Simulation summary

anatase TiO2 (I41/amd), (110) surface, 4.0 Å film | LAK (remark: doubtful: it includes the strain energy of another functional's geometry) | E$_{surf}$ 1.87 J/m2; vs experiment: TiO2 (anatase, I41/amd): mean surface energy = 0.74 J/m² (anhydrous surface)
VW$_{2}$Ge$_{3}$Si$_{3}$ (No. 107), In$_\text{Ge}$ (next to 1 Ge, 4 Si, 1 V and 4 W), 1 in 12 | DFT-PBEsol | substitution energy E$_{sub}$ 1.59 eV
Ni$_{4}$AuIn (No. 216) | HISS (remark: not the ground state; doubtful) | DOS within ~0.4 eV of E$_{F}$ 0.567 states/eV per atom
zinc-blende BePo (F-43m), (110) surface, 12.3 Å film | HISS+SOC | IP 4.65 eV